Computed values

## ScInCrCl6 (C2)
r2SCAN+U+rVV10 results
net magnetic moment μ: 0.44 μB per atom

## silver orthoborate (R-3c)
DFT (r2SCAN) results
Ag 4d orbital occupancy per atom: 9.8
DOS-weighted average of E − E_VBM over occupied Ag 4d states: -2.74 eV
B 2p orbital occupancy per atom: 1.1
DOS-weighted average of E − E_VBM over occupied B 2p states: -5.43 eV
O 2p orbital occupancy per atom: 5.0
DOS-weighted average of E − E_VBM over occupied O 2p states: -4.04 eV

## Ca2SnGeN4 (Pmn21)
DFT (r2SCAN) results
⟨q_Bader⟩(Ca): 1.48 e
⟨q_Bader⟩(Sn): 1.93 e
⟨q_Bader⟩(Ge): 2.01 e
⟨q_Bader⟩(N): -1.72 e

## RbKSiOSeS (P-1)
r2SCAN+rVV10 shifted to the HSE06 gap results
refractive index n at 33° from [100] (λ = 589 nm): 1.79
refractive index (589 nm, 40° from c): 1.84
principal refractive index at 589 nm (37° from b): 2.01

## La2PdPt (P21/m)
DFT (r2SCAN) results
formation enthalpy: -1.07 eV atom⁻¹

## NpI2Cl5 (P-1)
r2SCAN+rVV10 results
electron DOS mass m_de: 2.0 m_e
conduction band effective density of states N_c at 300 K: 7.1e+19 per cm³
separation between the lowest conduction band and the next one of the same spin: 1.34 eV
energy separation to the opposite-spin conduction band minimum: 0.03 eV
hole effective mass m_h*: 26 m_e
m_dh*: 8.8 m_e

## C17H17N3O4 (P1)
r2SCAN+rVV10 shifted to the HSE06 gap results
E_onset (direct absorption, α = 1/μm): 3.85 eV
calculated optical absorption onset relative to E_g: 0.08 eV
E_onset (direct absorption, α = 10/μm): 3.90 eV
α at 589 nm (direct transitions only): 0.00 per μm
theoretical maximum power conversion efficiency of a 0.5 μm thick solar cell from direct absorption: 0.2 %

## Rb4LiCd3F12 (Im-3m)
DFT (r2SCAN) results
site-resolved magnetic moment (Cd): 0.08 μ_B

## CaPtGe2Si (I4mm)
DFT (r2SCAN) results
abs(C_Q) for Ge: 45.8 MHz
highest nuclear quadrupole resonance frequency of germanium: 7.44 MHz
V_zz at the Si nucleus: -4.21 ×10²¹ V/m²
η of the EFG at Si: 0.00

## RhPtCu6 (P4/mmm)
DFT (r2SCAN) results
remark: metallic, and in good metals electrons carry most of the heat
electronic thermal conductivity LσT at 300 K (Wiedemann–Franz): 99 W m-1 K-1
B/G: 3.64
longitudinal sound velocity v_L: 4.75 km/s
S-wave velocity V_S: 2.13 km/s
Debye velocity: 2.40 km/s
Θ_D: 310 K
theoretical minimum κ_L: 0.94 W m-1 K-1

## ZnTiF6·6H2O (R-3)
r2SCAN+rVV10 results
B/G: 0.89
longitudinal sound velocity v_L: 3.02 km/s
S-wave velocity V_S: 2.03 km/s
Debye velocity: 2.21 km/s
Θ_D: 310 K
theoretical minimum κ_L: 0.87 W m-1 K-1

## RbMnO4 (Pnma)
r2SCAN shifted to the HSE06 gap results
real part of the refractive index for E ∥ a at 589 nm: 2.14
b-axis refractive index at 589 nm: 2.14
n_c(589 nm): 2.15

## Sr3Fe2TeO9 (P-3m1)
r2SCAN+U shifted to the HSE06 gap results
E_onset (direct absorption, α = 1/μm): 4.18 eV
calculated optical absorption onset relative to E_g: 0.15 eV
E_onset (direct absorption, α = 10/μm): 4.32 eV
α at 589 nm (direct transitions only): 0.00 per μm
theoretical maximum power conversion efficiency of a 0.5 μm thick solar cell from direct absorption: 0.0 %

## MgSc5Se8 (F-43m)
r2SCAN+rVV10 results
shortest Mg–Se bond length: 2.55 angstrom
shortest Sc–Se bond length: 2.56 angstrom

## Na4AlSbO6 (C2), 121Sb Mössbauer spectrum
DFT (r2SCAN) results
Sb isomer shift δ (vs. InSb): 7.58 mm/s
Mössbauer quadrupole coupling of antimony: -1.20 mm/s
V_zz at the Sb nucleus: 2.74 ×10²¹ V/m²
η of the EFG at Sb: 0.43

## Ti5Pd4Pt (P4/mmm)
DFT (r2SCAN) results
plasma frequency: 4.62 eV
square root of the mean-square Fermi velocity: 4.06 ×10⁵ m/s
ρ·λ: 9.82 ×10⁻¹⁶ Ω m²
ħω_p,min: 4.49 eV
max. plasma freq.: 4.68 eV
ρλ product along the best axis: 9.45 ×10⁻¹⁶ Ω m²

## ScCuGa (P-62m)
DFT (r2SCAN) results
partial DOS of Sc 3d states at E_F per eV and Sc atom: 0.52
partial DOS of Cu 3d states at E_F per eV and Cu atom: 0.062
partial DOS of Ga 4s states at E_F per eV and Ga atom: 0.019
partial DOS of Ga 4p states at E_F per eV and Ga atom: 0.22

## Cs2CeI4Cl2 (C2/m)
r2SCAN+rVV10 results
⟨q_Bader⟩(Cs): 0.85 e
⟨q_Bader⟩(Ce): 1.98 e
⟨q_Bader⟩(I): -0.58 e
⟨q_Bader⟩(Cl): -0.67 e

## BiAlV2O8 (P-3m1)
DFT (r2SCAN) results
electron DOS mass m_de: 5.3 m_e
conduction band effective density of states N_c at 300 K: 3.1e+20 per cm³
energy distance from the lowest conduction band to the next: 0.00 eV
hole effective mass m_h*: 1.6 m_e
m_dh*: 3.9 m_e
N_v at 300 K: 2e+20 per cm³

## C18H18SiSn (P-1)
DFT (r2SCAN) results
r2SCAN E_g w/o SOC: 4.28 eV

## Rb6O(AsO4)Cl (F-43m)
r2SCAN+rVV10 shifted to the HSE06 gap results
E_onset (direct absorption, α = 10/μm): 4.04 eV
α at 589 nm (direct transitions only): 0.00 per μm
theoretical maximum power conversion efficiency of a 0.5 μm thick solar cell from direct absorption: 4.5 %

## lacunar spinel GaTa4Se8
DFT (r2SCAN) results
⟨q_Bader⟩(Ga): 1.07 e
⟨q_Bader⟩(Ta): 1.51 e
⟨q_Bader⟩(Se): -0.89 e

## RaH2 (P63/mmc)
r2SCAN shifted to the HSE06 gap + spin-orbit coupling results
static refractive index n(0): 2.06
electronic dielectric constant: 4.24
index of refraction n for 589 nm light: 2.15
zero-frequency electronic birefringence Δn(0): 0.037
optical birefringence at 589 nm: 0.041
V_d: 16

## U2MnC3 (Immm)
DFT (r2SCAN) results
mean atomic volume: 13.3 A^3/atom